Compound & Theory & Remark & Reaction enthalpy at 298 K [eV] \\
\hline
reaction NbCl5(g) + 11/2 Si2Cl6(g) + H2(g) → NbSi2(s) + 9 SiCl4(g) + 2 HCl(g) & ωB97M-V with measured sublimation enthalpies and rev-vdW-DF2's formation energy of the solid & this method missed its lab check & -2.91 \\
reaction Rh(CH2CHCH2)3(g) + 9/2 N2H4(g) → Rh(s) + 6 HCN(g) + 15/2 H2(g) + 3/2 N2(g) + 3 CH4(g) & CCSD(T) with measured sublimation enthalpies & - & -1.24 \\
balanced reaction Mo(CH2CHCHCH2)3(g) + 6 N2H4(g) ⟶ Mo(s) + 15 H2(g) + 12 HCN(g) & CCSD(T) with measured sublimation enthalpies & - & 6.57 \\
reaction TiBr4(g) + 3/2 SiH4(g) → TiSi(s) + 1/2 SiBr2(g) + 3/2 H2(g) + 3 HBr(g) & CCSD(T) with measured sublimation enthalpies and rev-vdW-DF2's formation energy of the solid & - & 2.52 \\